DFT results

Ti5W4Ir [No. 123] by PBEsol (remark: without LO-TO splitting) → top zone-centre optical mode 318 cm-1
IrCoGe2Si2 [No. 166] by MACE-MPA-0 (machine-learned potential) (remark: without LO-TO splitting) → top zone-centre optical mode 294 cm-1
Mn4NiAl5 [P4/mmm] by PET-OMat-S (machine-learned potential) (remark: without LO-TO splitting) → top zone-centre optical mode 334 cm-1
C10H2I2O2S2 [No. 14], under an applied pressure of 1.5 GPa by r²SCAN+D3(BJ) (remark: without LO-TO splitting) → top zone-centre optical mode 3211 cm-1